Simulation summary

Ga1 Mg3 N1 (100) (Pm-3m) | PBEsol | surface energy 0.86 J/m²
Cu1 O3 Sc1 (R3c) | r²SCAN+U | largest atomic moment 0.89 μB | magnetisation 0.00 T | lead of parallel spins over the best other order -146 meV per magnetic atom
sodium ditungstate (Na2W2O7) (Pnma) | r²SCAN, of the electrons alone, at long wavelengths | birefringence 0.269 | refractive index 2.077
Na2Ca2N (R-3m) | r²SCAN+rVV10 | density 1.63 g/cm³ | energy above competing phases 10 meV/atom | cohesive energy 2.85 eV/atom | states at Fermi level 0.34 per eV per atom
PZO (PbZrO3) (R3c) | r2SCAN | formation energy -2.71 eV per atom
Cd1 P1 (Pbca), temperature: 900, bands: hse06, carriers: electrons, doping: 19 | AMSET without the carriers' screening of phonons (r²SCAN's bands fitted to HSE06's, with spin-orbit coupling) | Seebeck coefficient with 10¹⁹ electrons per cm³ at 900 K by AMSET -439 μV/K | peak power factor with electrons at 900 K by AMSET 28.4 μW/(cm K²) | peak power factor with electrons at 900 K by AMSET along the best axis 32.4 μW/(cm K²) | ratio of the best axis's peak power factor with electrons at 900 K by AMSET to the worst axis's at that doping 1.3 | peak figure of merit with electrons at 900 K for an assumed lattice 1.43
Ir3 Mg1 Sb3 V2 (Imm2) | r2SCAN | formation energy -0.54 eV per atom
Cu1 Ru1 Se4 (P21/c) | r2SCAN | shear modulus 58 GPa | Young's modulus 147 GPa
Cu10 Zr7 (Cmce) | r2SCAN | density 7.72 g/cm³ | energy above competing phases -20 meV/atom | cohesive energy 4.82 eV/atom | states at Fermi level 0.64 per eV per atom
As2 Mg1 O6 (P-31m), temperature: 300 | Boltzmann equation in r²SCAN | mean lattice thermal conductivity at 300 K by the Boltzmann equation in r2SCAN 19.72 W/(m K) | lattice thermal conductivity in its worst direction at 300 K by the Boltzmann equation in r2SCAN 9.36 W/(m K) | ratio of the best direction's lattice thermal conductivity to the worst's at 300 K by the Boltzmann equation in r2SCAN 2.66 | mean width of the phonons, as a share of their frequency, at 300 K by the Boltzmann equation in r2SCAN 0.89 % | share of the lattice thermal conductivity that is tunnelling between modes at 300 K by the Boltzmann equation in r2SCAN 1.43 %
Ba6PtGeBi (P-6), (11-20) surface | r2SCAN | surface energy 0.41 J/m²
magnesium scandium sulfide (MgSc2S4) (Fd-3m) | r2SCAN | mean linear thermal expansion at 300 K in the full quasi-harmonic approximation by r2SCAN 7.7 10⁻⁶/K | share of the positive part of the expansion at 300 K that modes with a negative Grüneisen parameter cancel, by r2SCAN 10 %
C4 W4 Y1 (110) (I4/m) | r2SCAN | work function 2.45 eV
Pd3 Zn2 (Cmmm) | r2SCAN | shear modulus 40 GPa | Young's modulus 112 GPa
Be4 Mg1 Se5 (Cmc21) | r²SCAN+rVV10 | volume 18.6 Å³ per atom
ZrRhAs (F-43m) | r2SCAN | volume 18.7 Å³ per atom
RuRh3In4 (R3) | r²SCAN+rVV10 | magnetic moment 0.00 μB per atom
lead metatantalate (PbTa2O6) (P4/mmm) | G0W0 with spin-orbit coupling | computed band gap 3.72 eV
Dy1 H1 S1 (P-6m2) | r²SCAN+rVV10 with independent particles and HSE06's gap, at 589 nm (remark: 4f levels left out) | birefringence at 589 nm, if that lies below the direct gap 0.060 | refractive index at 589 nm, if that lies below the direct gap 2.76
AgO2 (P42/mnm) | r2SCAN | shear modulus 53 GPa | Young's modulus 143 GPa
half-Heusler MnIrSn | r2SCAN | formation energy -0.33 eV per atom
2H-tungsten telluride (P63/mmc), temperature: 900, bands: hse06, carriers: electrons, doping: 19 | AMSET without the carriers' screening of phonons (r²SCAN's bands fitted to HSE06's, without spin-orbit coupling) | mobility of electrons at 900 K by AMSET 144 cm²/(V s) | mobility of electrons at 900 K by AMSET along the second-best axis 161 cm²/(V s) | share of polar phonons in the pure crystal's scattering of electrons at 900 K 70 % | rate at which polar phonons scatter electrons in the pure crystal at 900 K 15.2 per ps | mobility with 10¹⁹ electrons per cm³ at 900 K by AMSET 89 cm²/(V s) | conductivity with 10¹⁹ electrons per cm³ at 900 K by AMSET 142 S/cm
Ga1 In1 O2 (R3m) | HSE06+D3 | computed band gap 0.00 eV
wurtzite aluminum nitride (P63mc) | r2SCAN | lattice thermal conductivity in its best direction at 300 K by the Boltzmann equation in r2SCAN 341.75 W/(m K)
LaYTe4S2 (Amm2) | r²SCAN+rVV10 | formation energy -1.38 eV per atom
Ca1 O4 Sb2 (C2/m) | HSEsol | magnetic moment 0.00 μB per atom
Dy1 Ga3 (R-3m) | phonons alone in r²SCAN, at 300 K | mean free path of electrons at 300 K 8.8 nm
Cd1 Se4 Zn3 (I-42m) | r²SCAN+rVV10 | formation energy -0.80 eV per atom
Ca2YCu3O6 (C2/m) | r²SCAN, from the Fermi surface | mean plasma frequency 3.96 eV
Cu2SeS (P-4m2) | r²SCAN+rVV10 | plasma frequency along a 5.49 eV | plasma frequency along b 5.49 eV | plasma frequency along c 4.67 eV | highest plasma frequency of any direction 5.49 eV
Cu2 Ga1 Te4 Zn1 (I-42m) | r²SCAN+rVV10 | density 6.05 g/cm³ | energy above competing phases 13 meV/atom | cohesive energy 3.17 eV/atom | states at Fermi level 0.45 per eV per atom
Cu2 Si1 Te4 Zn1 (I-4) | r2SCAN | density 5.71 g/cm³ | energy above competing phases 9 meV/atom | cohesive energy 3.11 eV/atom; vs lab value: Cu2 Si1 Te4 Zn1 (tetragonal): density 5.795 g/cm³ (from X-ray cell)